Simulation summary

The (100) surface of tetragonal CaCuGa2Pd (space group I-4m2) (4.2 Å film) was studied in HSE, where its calculated band gap equals 0.0 eV.
The (100) surface of Y2Cu2O5 (space group C2/m) (11.5 Å film) was studied in r²SCAN, where its calculated band gap equals 0.0 eV.
A nanosheet of monoclinic Mo3S3SeTe2 (space group Cm) (2 layers) was studied in HSE12s, where its calculated band gap equals 0.9 eV.
A nanosheet of rhombohedral Bi2InTe4 (space group R-3m) (1 layer) was studied in HSE06+D3(BJ), where its calculated band gap equals 0.0 eV.
Within BEEF-vdW, tetragonal Nb2Si2W (space group P4/mbm) is found to have a calculated band gap of 0.0 eV.
Within HSE, RuCu4Au4 (space group I4/mmm) is found to have a calculated band gap of 0.0 eV.
The (110) surface of SrCaSi (space group F-43m) (10.4 Å film) was studied in vdW-DF-C09, where its calculated band gap equals 0.5 eV.
Within r²SCAN, monoclinic Ag3Cl5 (space group C2/m) is found to have a calculated band gap of 0.0 eV.
Within HSE, the (010) surface of monoclinic Cs2Hg2SnTe4 (space group C2/m) (9.4 Å film) is found to have a calculated band gap of 1.4 eV.
In the lab, CGeV2 (P63/mmc) shows a band gap of 0 eV (MAX phase, a metal, no gap). CGeV2 MAX phase was studied in HSEsol, where its calculated band gap equals 0.0 eV.
The (110) surface of tetragonal Ir3V2Zn (space group P4/mmm) (7.9 Å film) was studied in HSE, where its calculated band gap equals 0.0 eV.
Within HSE, triclinic Cr3Os2S8W3 (space group P1) (remark: doubtful) is found to have a calculated band gap of 0.7 eV.
monoclinic Cd2S2TeZn (space group Cm) was studied in HSE, where its calculated band gap equals 0.5 eV.
Within r²SCAN, chalcopyrite BeCN2 (space group I-42d) is found to have a calculated band gap of 4.3 eV.
Within r2SCAN+SOC, the (100) surface of orthorhombic MoTa3 (space group Pmma) (4.6 Å film) is found to have a calculated band gap of 0.0 eV.
Within sX-LDA, monoclinic AsP5 (space group Cm) is found to have a calculated band gap of 0.5 eV.